Computed values

crystal, system, method, remark, result
amorphous In-Ga-O with In:Ga = 1:5, "O atom (bonded to 1 In and 2 Ga; 3.18 Å from the defect) at interstitial H (charge +1; as a hydroxyl; nearest metals Ga at 2.3 Å, In at 2.6 Å, Ga at 2.7 Å, In at 2.9 Å and In at 2.9 Å)", r2SCAN, such values missed their lab check; a learned potential made the glass, ¹⁷O quadrupole coupling constant (C_Q) 5.36 MHz; quadrupolar asymmetry parameter ηQ 0.45
amorphous Ga-Zn-O with Ga:Zn = 1:2, "O atom (bonded to 4 Zn; 2.94 Å from the defect) at an O vacancy (charge 0; the missing O was bonded to 1 Ga and 3 Zn; nearest metals Ga at 1.4 Å, Zn at 2.0 Å, Zn at 2.4 Å, Zn at 2.5 Å and Ga at 3.4 Å)", r2SCAN, such values missed their lab check; a learned potential made the glass; includes a lasting rearrangement of the glass, ¹⁷O quadrupole coupling constant (C_Q) 2.57 MHz; quadrupolar asymmetry parameter ηQ 0.56
amorphous In-Ga-O with In:Ga = 1:1, "O atom (bonded to 2 In and 1 Ga; 2.72 Å from the defect) at an O vacancy (charge +2; the missing O was bonded to 1 In and 2 Ga; nearest metals Ga at 1.8 Å, In at 1.9 Å, Ga at 2.9 Å, Ga at 3.2 Å and In at 3.7 Å)", r2SCAN, such values missed their lab check; a learned potential made the glass, ¹⁷O quadrupole coupling constant (C_Q) 5.47 MHz; quadrupolar asymmetry parameter ηQ 0.56
amorphous In-Zn-O with In:Zn = 2:1, "O atom (bonded to 3 In and 1 Zn at 2.04 to 2.28 Å) (the lower in coupling of 2 such), pristine, quenched model 7", r2SCAN, such values missed their lab check; a learned potential made the glass, ¹⁷O quadrupole coupling constant (C_Q) -1.34 MHz; quadrupolar asymmetry parameter ηQ 0.22
amorphous Ga-Zn oxide (Ga:Zn = 1:5), "O atom (bonded to 4 Zn at 1.94 to 2.01 Å), defect-free, quenched sample 5", HSE06 on r²SCAN geometries, such values missed their lab check; a learned potential made the glass, ¹⁷O quadrupole coupling constant (C_Q) 3.39 MHz
"amorphous multicomponent oxide with In, Ga and Zn cations in a mole ratio of 3:1:1", "O atom (bonded to 1 In and 2 Ga; 2.57 Å from the defect) at interstitial H (charge -1; as a hydroxyl; nearest metals Ga at 2.5 Å, In at 2.6 Å, In at 2.7 Å, Zn at 2.8 Å and In at 2.8 Å)", r2SCAN, "such values missed their lab check; a learned potential made the glass; it may ionize in a larger cell; metals trap two of the electrons, and in HSE06 such forms are almost never as stable as charge +1", ¹⁷O quadrupole coupling constant (C_Q) 4.63 MHz; quadrupolar asymmetry parameter ηQ 0.18
amorphous Ga-Zn oxide (Ga:Zn = 1:1), "O atom (bonded to 2 Ga and 2 Zn; to 2 Ga and 1 Zn without the defect; 2.66 Å from the defect) at an O vacancy holding two H (charge 0; as two H on metals; the missing O was bonded to 2 Ga and 1 Zn; nearest metals Ga at 1.8 Å, Ga at 2.1 Å, Zn at 2.1 Å, Ga at 3.5 Å and Zn at 3.7 Å)", HSE06 on r²SCAN geometries, "such values missed their lab check; a learned potential made the glass; the sign means little, as η is near 1", ¹⁷O quadrupole coupling constant (C_Q) 2.84 MHz
"amorphous multicomponent oxide with In, Ga and Zn cations in a mole ratio of 5:1:3", "O atom (bonded to 3 In and 1 Zn; 3.18 Å from the defect) at an O vacancy (charge +2; the missing O was bonded to 1 In and 3 Zn; nearest metals Zn at 2.2 Å, In at 2.2 Å, Zn at 2.3 Å, Zn at 2.3 Å and In at 2.8 Å)", HSE06 on r²SCAN geometries, such values missed their lab check; a learned potential made the glass, ¹⁷O quadrupole coupling constant (C_Q) -3.21 MHz
amorphous In-Ga-Zn oxide (In:Ga:Zn = 3:2:1), "O atom (bonded to 3 In and 1 Ga; 3.56 Å from the defect) at interstitial H (charge +1; as a hydroxyl; nearest metals Ga at 2.5 Å, In at 2.6 Å, In at 2.7 Å, In at 2.8 Å and In at 2.8 Å)", LAK on r²SCAN geometries, such values missed their lab check; a learned potential made the glass, ¹⁷O quadrupole coupling constant (C_Q) 2.80 MHz
"amorphous multicomponent oxide with In, Ga and Zn cations in a mole ratio of 1:3:2", "O atom (bonded to 3 Ga at 1.81 to 1.89 Å), pristine, quenched model 6", r2SCAN, such values missed their lab check; a learned potential made the glass, ¹⁷O quadrupole coupling constant (C_Q) 5.90 MHz; quadrupolar asymmetry parameter ηQ 0.33
InGaZnO₄ with an amorphous structure, "O atom (bonded to 2 In and 1 Ga; 3.53 Å from the defect) at an O vacancy holding two H (charge 0; as one H on metal and a hydroxyl; the missing O was bonded to 3 In; nearest metals In at 2.0 Å, In at 2.2 Å, In at 2.3 Å, Zn at 3.0 Å and In at 3.2 Å)", r2SCAN, such values missed their lab check; a learned potential made the glass; includes a lasting rearrangement of the glass, ¹⁷O quadrupole coupling constant (C_Q) 5.49 MHz; quadrupolar asymmetry parameter ηQ 0.34
"amorphous multicomponent oxide with In, Ga and Zn cations in a mole ratio of 2:3:1", "O atom (bonded to 1 Ga and 2 Zn; 3.83 Å from the defect) at an O vacancy (charge +2; the missing O was bonded to 1 In and 2 Ga; nearest metals In at 1.9 Å, Ga at 2.5 Å, Ga at 2.6 Å, Ga at 3.0 Å and Ga at 3.3 Å)", r2SCAN, such values missed their lab check; a learned potential made the glass, ¹⁷O quadrupole coupling constant (C_Q) 4.60 MHz; quadrupolar asymmetry parameter ηQ 0.46
amorphous In-Zn oxide (In:Zn = 5:1), "O atom (bonded to 3 In and 1 Zn; 2.75 Å from the defect) at an O vacancy with one H 2.8 Å away (charge -1; as H on metal; the missing O was bonded to 3 In; the metals nearest to the vacant site are In at 1.5 Å, In at 1.9 Å, In at 2.3 Å, In at 2.8 Å and In at 3.4 Å)", LAK on r²SCAN geometries, "such values missed their lab check; a learned potential made the glass; metals trap two of the electrons, and in HSE06 such forms are almost never as stable as charge +1", ¹⁷O quadrupole coupling constant (C_Q) 2.33 MHz
"amorphous multicomponent oxide with In, Ga and Zn cations in a mole ratio of 1:2:1", "O atom (bonded to 2 Ga and 1 Zn at 1.81 to 1.90 Å), pristine, quenched model 8", HSE06 on r²SCAN geometries, such values missed their lab check; a learned potential made the glass, ¹⁷O quadrupole coupling constant (C_Q) 5.82 MHz
"amorphous multicomponent oxide with In, Ga and Zn cations in a mole ratio of 1:3:6", "O atom (bonded to 2 Ga and 2 Zn; 2.96 Å from the defect) at interstitial H (charge +1; as a hydroxyl; nearest metals Zn at 2.3 Å, Zn at 2.4 Å, Zn at 2.5 Å, Zn at 2.6 Å and In at 2.8 Å)", HSE06 on r²SCAN geometries, such values missed their lab check; a learned potential made the glass; includes a lasting rearrangement of the glass, ¹⁷O quadrupole coupling constant (C_Q) -2.31 MHz
"amorphous multicomponent oxide with In, Ga and Zn cations in a mole ratio of 1:1:2", "O atom (bonded to 2 Ga and 1 Zn; 3.81 Å from the defect) at an O vacancy holding one H (charge +1; as H on metal; the missing O was bonded to 1 In and 2 Zn; nearest metals Zn at 1.9 Å, Zn at 1.9 Å, In at 2.8 Å, Ga at 3.2 Å and Ga at 3.4 Å)", r2SCAN, such values missed their lab check; a learned potential made the glass, ¹⁷O quadrupole coupling constant (C_Q) 5.55 MHz; quadrupolar asymmetry parameter ηQ 0.78
In₂O₃ with an amorphous structure, "O atom (bonded to 3 In; to 4 In without the defect; 2.57 Å from the defect) at two interstitial H from a split H2 (charge 0; as one H on metal and a hydroxyl; the metals nearest to either H are In at 1.9 Å, In at 2.1 Å, In at 2.6 Å, In at 2.6 Å and In at 3.1 Å)", LAK on r²SCAN geometries, such values missed their lab check; a learned potential made the glass; includes a lasting rearrangement of the glass, ¹⁷O quadrupole coupling constant (C_Q) 3.13 MHz
amorphous In-Ga-O with In:Ga = 1:2, "O atom (bonded to 2 In and 2 Ga; 3.17 Å from the defect) at an O vacancy (charge 0; the missing O was bonded to 3 Ga; nearest metals Ga at 1.6 Å, Ga at 1.7 Å, Ga at 2.3 Å, Ga at 2.9 Å and Ga at 3.1 Å)", LAK on r²SCAN geometries, such values missed their lab check; a learned potential made the glass, ¹⁷O quadrupole coupling constant (C_Q) 1.97 MHz
amorphous Ga-Zn oxide (Ga:Zn = 2:1), "O atom (bonded to 2 Ga and 1 Zn; 2.48 Å from the defect) at an O vacancy holding two H (charge 0; as two H on metals; the missing O was bonded to 2 Ga and 1 Zn; nearest metals Ga at 1.7 Å, Ga at 1.9 Å, Zn at 2.0 Å, Zn at 3.0 Å and Ga at 3.1 Å)", HSE06 on r²SCAN geometries, such values missed their lab check; a learned potential made the glass, ¹⁷O quadrupole coupling constant (C_Q) 5.55 MHz
amorphous In-Ga-Zn oxide (In:Ga:Zn = 3:1:2), "O atom (bonded to 2 In and 2 Zn; 2.68 Å from the defect) at an O vacancy with one H 3.3 Å away (charge -1; as H on metal; the missing O was bonded to 3 In and 1 Zn; the metals nearest to the vacant site are In at 1.7 Å, In at 2.1 Å, In at 2.5 Å, In at 2.7 Å and Zn at 3.7 Å)", r2SCAN, "such values missed their lab check; a learned potential made the glass; it may ionize in a larger cell; metals trap two of the electrons, and in HSE06 such forms are almost never as stable as charge +1", ¹⁷O quadrupole coupling constant (C_Q) -3.09 MHz; quadrupolar asymmetry parameter ηQ 0.67
"amorphous multicomponent oxide with In, Ga and Zn cations in a mole ratio of 5:1:6", "O atom (bonded to 2 In and 2 Zn; 3.18 Å from the defect) at an O vacancy holding two H (charge +2; as one H on metal and a hydroxyl; the missing O was bonded to 1 In and 2 Zn; nearest metals Zn at 1.9 Å, Zn at 2.0 Å, In at 2.2 Å, Zn at 2.7 Å and Zn at 3.1 Å)", HSE06 on r²SCAN geometries, such values missed their lab check; a learned potential made the glass, ¹⁷O quadrupole coupling constant (C_Q) 1.96 MHz
amorphous In-Zn oxide (In:Zn = 1:5), "O atom (bonded to 2 In and 2 Zn at 1.97 to 2.22 Å), defect-free, quenched sample 3", r2SCAN, such values missed their lab check; a learned potential made the glass, ¹⁷O quadrupole coupling constant (C_Q) 3.21 MHz; quadrupolar asymmetry parameter ηQ 0.46
amorphous In-Ga-O with In:Ga = 2:1, "O atom (bonded to 2 In and 1 Ga; 3.24 Å from the defect) at an O vacancy (charge +2; the missing O was bonded to 1 In and 2 Ga; nearest metals Ga at 2.1 Å, Ga at 2.2 Å, In at 2.3 Å, Ga at 3.2 Å and In at 3.5 Å)", r2SCAN, such values missed their lab check; a learned potential made the glass, ¹⁷O quadrupole coupling constant (C_Q) 5.03 MHz; quadrupolar asymmetry parameter ηQ 0.14
amorphous Ga-Zn oxide (Ga:Zn = 5:1), "O atom (bonded to 3 Ga; to 3 Ga and 1 Zn without the defect; 2.77 Å from the defect) at an O vacancy with one H 3.9 Å away (charge +1; as H on metal; the missing O was bonded to 3 Ga; the metals nearest to the vacant site are Ga at 1.8 Å, Ga at 2.1 Å, Ga at 2.4 Å, Ga at 2.9 Å and Ga at 3.2 Å)", r2SCAN, such values missed their lab check; a learned potential made the glass, ¹⁷O quadrupole coupling constant (C_Q) 4.16 MHz; quadrupolar asymmetry parameter ηQ 0.14